Computed values

## SrAg2BiF8 (space group P-1), neutral F vacancy (next to 1 Ag, 1 Bi and 1 Sr), 36-atom cell, from the pure elements
PET-MAD-S 1.6 (machine-learned potential) results
remark: doubtful
formation enthalpy: 1.79 eV

## AlGa<sub>2</sub>InAs<sub>4</sub> (space group I-4, No. 82), neutral missing In atom (VIn), 40-atom cell, chemical potentials of the pure elements
HSE06 results
remark: doubtful: it includes the strain energy of another functional's geometry
formation enthalpy: 4.54 eV

## HCoO<sub>2</sub> (space group R-3m, No. 166), neutral missing H atom (VH), 64-atom cell, chemical potentials of the pure elements
r2SCAN results
remark: doubtful: the cell's symmetry or starting geometry may have kept it from a lower structure
formation enthalpy: 1.91 eV

## ThP<sub>2</sub>S<sub>6</sub> (space group P4<sub>2</sub>/m, No. 84), neutral missing P atom (VP), 36-atom cell, chemical potentials of the pure elements
r2SCAN+D3(BJ)-ATM results
formation enthalpy: 3.14 eV

## SnIn<sub>4</sub>Ag<sub>15</sub> (space group P4/mmm, No. 123), neutral missing In atom (VIn) (site 1 of 2), 40-atom cell, chemical potentials of the pure elements
LDA results
remark: doubtful: it includes the strain energy of another functional's geometry
formation enthalpy: 1.66 eV

## AlPdSrBa (space group R3m, No. 160), neutral missing Pd atom (VPd), 28-atom cell, chemical potentials of the pure elements
r2SCAN results
formation enthalpy: 2.22 eV

## RhY<sub>3</sub>Si<sub>3</sub> (space group P-1, No. 2), neutral missing Y atom (VY) (16-fold site), 28-atom cell, chemical potentials of the pure elements
r2SCAN+SOC results
remark: doubtful: it includes the strain energy of another functional's geometry
formation enthalpy: 3.78 eV

## PbBi3Fe3TiO12 (space group P1), neutral O vacancy (site 10 of 12), 40-atom cell, from the pure elements
r2SCAN results
remark: not the ground state
formation enthalpy: 4.30 eV

## Ta<sub>4</sub>Zr<sub>2</sub>C<sub>5</sub>Si (space group Pm, No. 6), neutral missing C atom (VC) (site 4 of 5), 24-atom cell, chemical potentials of the pure elements
AM05 results
remark: doubtful: it includes the strain energy of another functional's geometry
formation enthalpy: 1.65 eV

## V2W3CN4 (space group P3m1), neutral V-on-W antisite (site 3 of 3), 40-atom cell, from the pure elements
r2SCAN+SOC results
formation enthalpy: -2.84 eV

## Sn<sub>3</sub>Ge<sub>9</sub>Si<sub>2</sub> (space group P1, No. 1), neutral missing Ge atom (VGe) (site 4 of 9), 28-atom cell, chemical potentials of the pure elements
PBEsol results
formation enthalpy: 1.85 eV

## Ag<sub>3</sub>Pd<sub>13</sub> (space group Amm2, No. 38), neutral missing Pd atom (VPd) (site 3 of 7), 32-atom supercell, Pd-rich conditions
PET-OMAD-S (machine-learned potential) results
formation enthalpy: 1.53 eV

## Al<sub>2</sub>Mn<sub>2</sub>LaC (space group P4/mmm, No. 123), neutral Al antisite on the Mn site (AlMn), 24-atom cell, chemical potentials of the pure elements
PBEsol results
formation enthalpy: 1.42 eV

## TiZr<sub>2</sub>GeO<sub>8</sub> (space group P1, No. 1), neutral missing O atom (VO) (site 4 of 4), 36-atom cell, chemical potentials of the pure elements
r2SCAN results
formation enthalpy: 6.26 eV

## Pt<sub>2</sub>MnSc (space group P4/mmm, No. 123), neutral missing Mn atom (VMn), 32-atom cell, chemical potentials of the pure elements
r2SCAN+rVV10 results
formation enthalpy: 1.47 eV

## ZnPt<sub>2</sub>Ir (space group Cmmm, No. 65), neutral missing Pt atom (VPt), 32-atom cell, chemical potentials of the pure elements
PBEsol results
formation enthalpy: 2.03 eV

## Co<sub>7</sub>Rh<sub>2</sub>NbTa<sub>2</sub> (space group P4mm, No. 99), neutral missing Nb atom (VNb), 48-atom cell, chemical potentials of the pure elements
r2SCAN+rVV10 results
formation enthalpy: 4.29 eV

## TaPd6Al (space group P4/mmm), neutral Ta-on-Al antisite, 32-atom cell, from the pure elements
PBEsol results
formation enthalpy: 1.69 eV

## Ir5Ge7 (space group I4mm), neutral Ge vacancy (site 1 of 3), 36-atom cell, Ge-rich
vdW-DF-cx results
remark: doubtful: it includes the strain energy of another functional's geometry
formation enthalpy: 2.92 eV

## Ni<sub>4</sub>YAs<sub>2</sub> (space group P4<sub>2</sub>/mnm, No. 136), neutral Ni antisite on the As site (NiAs), 28-atom cell, chemical potentials of the pure elements
BEEF-vdW results
remark: doubtful: it includes the strain energy of another functional's geometry
formation enthalpy: 1.67 eV

## ZnPt<sub>2</sub>Y (space group P4/mmm, No. 123), neutral Zn antisite on the Y site (ZnY), 32-atom cell, chemical potentials of the pure elements
OFR2 results
remark: doubtful: it includes the strain energy of another functional's geometry
formation enthalpy: 2.34 eV

## B<sub>4</sub>PAsSb<sub>2</sub> (space group I-42m, No. 121), neutral missing B atom (VB), 32-atom cell, chemical potentials of the pure elements
MACE-MPA-0 (machine-learned potential) results
formation enthalpy: 0.34 eV

## HfWCr4 (space group F-43m), neutral W vacancy, 24-atom cell, from the pure elements
LDA results
formation enthalpy: 4.29 eV

## In2SbBi (space group P-4m2), neutral Bi-on-Sb antisite, 32-atom cell, from the pure elements
PBEsol results
formation enthalpy: 0.25 eV